DFT results

We ran r2SCAN on Br substituting for S in PdSeS in P21/c (1 in 8) (remark: doubtful: it includes the strain energy of another functional's geometry) and found that its substitutional energy is 0.94 eV. We ran PBE on P substituting for Se (site 1 of 3) in SnPt2Se6 in P-3m1 (1 in 24) (remark: doubtful: it includes the strain energy of another functional's geometry) and found that its substitutional energy is 0.44 eV. We ran MACE-MPA-0 (machine-learned potential) on the point defect Sb_Ge in rhombohedral ordered Si₀.₅Ge₀.₅ in R3̄m (1 in every 14 substituted) and found that its substitutional energy is 0.56 eV. When the point defect Cd_Li in orthorhombic LiZnSb (lithium zinc antimonide) in Pmmn (+0.5% biaxial strain in the (100) plane, 1/8 doping) is calculated with LAK (remark: doubtful: it includes the strain energy of another functional's geometry), the substitutional energy is 1.60 eV. When the point defect C_N (next to 6 In) in trigonal ScInAlN₃ in P3̄m1 (1 in every 24 substituted) is calculated with PBE, the substitutional energy is 2.73 eV. We ran PBE on the point defect Al_Ge (next to 4 Ge) in rhombohedral ordered Ge₀.₇₅Si₀.₂₅ in R3m (1 in every 48 substituted) and found that its substitutional energy is 0.22 eV. We ran SevenNet-l3i5 (machine-learned potential) on the point defect Cl_F in cubic CaF₂ (calcium fluoride) in Fm3̄m (1 in every 32 substituted) and found that its substitutional energy is 3.36 eV. We ran PBEsol on the point defect Sn_Ti (site 1 of 2) in monoclinic BaSrTi₂O₆ (BST50) in Cm (1 in every 6 substituted) (remark: doubtful) and found that its substitutional energy is 4.70 eV. We ran PBEsol on Nb substituting for V in TiVGe4 in F222 (1 in 6) and found that its substitutional energy is -0.56 eV. When the point defect Fe_Co in monoclinic CoNi₃Si₄ in Pm (biaxially strained by +2% in the ordered crystal's own (100) plane, 1 out of 4) is calculated with r2SCAN (remark: doubtful: it includes the strain energy of another functional's geometry), the substitutional energy is 0.64 eV. When the point defect Cd_Sn in rhombohedral Ni₄AuCuSn₂ in R3̄m (1 in every 8 substituted) is calculated with r2SCAN+SOC (remark: doubtful: it includes the strain energy of another functional's geometry), the substitutional energy is 0.52 eV. We ran PW91 on the point defect As_Te (site 5 of 5) in monoclinic ordered Hg₀.₈Zn₀.₂Te in Cm (1 in every 15 substituted) (remark: doubtful: it includes the strain energy of another functional's geometry) and found that its substitutional energy is 0.63 eV.